crystal & system & functional & remark & result \\
\hline
wet chemical oxidation of the In-Sb bond in InSb (cluster model In(OH)2(H2O)-SbH2) by aqueous H2O2 & 3 more waters included explicitly, 1 mol dm⁻³ etchant, oxidation proceeds stepwise & ωB97M-V/SMD//B3LYP-D4 & this method missed its lab check; includes the metal's uptake of water; the metal may hold too few waters & reactant complex (RC) electronic energy relative to infinitely separated reactants -79.5 kJ mol⁻¹; electronic energy of TS1 (In–O bond formation and 2 H transfers) relative to the separated reactants -28.6 kJ mol⁻¹; electronic energy of the uncleaved intermediate with a new non-water group attached to the metal, relative to the sum of the isolated reactant energies -78.3 kJ mol⁻¹; product complex (PC) electronic energy relative to infinitely separated reactants -358.9 kJ mol⁻¹ \\
dissociation of adsorbed Zn(C2H5) into adsorbed Zn and C2H5 on the Rh(111) surface & - & RPBE//rev-vdW-DF2 & this method puts whole depositions too far uphill & reaction energy with each species adsorbed separately 0.35 eV \\